Simulation summary

compound & case & functional & remark & IR intensity per cell with the field normal to the surface [km/mol] \\
\hline
hydroxylated (101) face of α-cristobalite SiO2 with 4.9 OH nm⁻² present as single silanols & band of the bend of OH bonded to Hf and Si (one mode per cell) at the reacting site before the step O-HfCl3* + H → O-HfCl2* + HCl (earlier: HfCl4 binds at O-H and loses Cl as HCl), 1.6 nm² cell & rev-vdW-DF2 & not checked against measurements & 100 \\
Si(110) slab with a single H atom adsorbed on every top-layer atom & band of the rock of CH3 bonded to Si (the 3rd highest in wavenumber of 3 such; one mode per cell) at the reacting site after the step Si-H* + SiMe3(NMe2) → Si-SiMe3* + HNMe2, 1.3 nm² cell & rev-vdW-DF2 & not checked against measurements; the product may have lower forms & 0.0 \\
bare Ru(0001) surface & band of the antisymmetric N-C stretch of CH3 bonded to N (mixed with the rock of CH3 bonded to N; the higher in wavenumber of 2 such; 4 modes per cell) at the reacting site after the step Ta(NMe2)5 → Ta(NMe2)4* + NMe2*, 1.0 nm² cell & r²SCAN+rVV10 & not checked against measurements; the product may have lower forms & 1.9 \\
bare Mo(110) surface & band of the antisymmetric stretch of H bonded to Mo and Si (mixed with the symmetric stretch of H bonded to Mo and Si; one mode per cell) at the reacting site after the step SiH3* → SiH2* + H* (earlier: SiH4 dissociates at its bond to H), 1.1 nm² cell & r²SCAN+rVV10 & not checked against measurements; the product may have lower forms & 1.0 \\
β-Si3N4(0001) with 6.0 NH2 and 6.0 NH per nm² & band of the N-H stretch of hydrogen-bonded NH2 bonded to Si (one mode per cell) at the reacting site after the step N-HfCl2(NH2)* + NH3 → N-HfCl(NH2)2* + HCl (earlier: HfCl4 binds at N-H and loses Cl as HCl, then NH3 replaces the grafted group's Cl with NH2, releasing HCl), 1.5 nm² cell & r²SCAN+rVV10 & not checked against measurements; the product may have lower forms & 28 \\
hydroxylated monoclinic HfO2(-111) with terminal and bridging OH densities of 2.3 and 2.3 nm⁻² respectively & band of the bend of OH bonded to two Hf (the 2nd highest in wavenumber of 5 such; one mode per cell) at the reacting site before the step O-H* + RuCp2 → O-Ru(C5H5)* + CpH, 1.3 nm² cell & GGA-PBEsol & not checked against measurements & 25 \\
hydroxylated α-Al2O3(0001) with a bridging OH density of 15.3 nm⁻² & band of the symmetric C-H stretch of CH2 bonded to C and Ru (2 modes per cell) at the reacting site after the step Ru(dmbd)(CO)3 → Ru(dmbd)(CO)2* + CO (dmbd = 2,3-dimethylbutadiene), 1.4 nm² cell & r²SCAN+rVV10 & not checked against measurements; the product may have lower forms & 1.8 \\